Computed values

## Sc2Pt8P in P4/mmm
MACE-MPA-0 (machine-learned potential) results
volume: 16.0 Å³ per atom

## Fe3CoSi4 in R3
PET-OMat-S (machine-learned potential) results
bulk modulus: 212 GPa

## LiB3S5 in P1
r2SCAN-L results
calculated band gap: 2.53 eV

## In3Al2As2Sb3 in R3m, with the lattice vectors of In3Al2P2Sb3
DFT (LDA) results
calculated band gap: 0.00 eV

## Hf3PtTe8 in P-3m1
r2SCAN+D3(BJ) results
density: 8.268 g/cm³
mean distance to the nearest neighbour: 2.829 Å
lattice constant a: 3.980 Å
lattice constant c: 25.64 Å
mean distance from the Te site to its 3 nearest neighbours: 2.830 Å

## anatase TiO2, -1% [100] uniaxial strain
LAK results
median energy of the optical transitions: 5.999 eV
energy relative to the unstrained cell: 1.140 meV/atom
uniaxial stress, positive in tension: -3.086 GPa

## LuSeO3F in P-1, -1% biaxial strain in the (001) plane
DFT-r2SCAN results
longest distance from O to its first shell of neighbours: 1.734 Å
strain normal to the (001) plane: -0.221 %

## Co2Ge in Pnma
SOGGA results
net magnetic moment: 0.29 μB per atom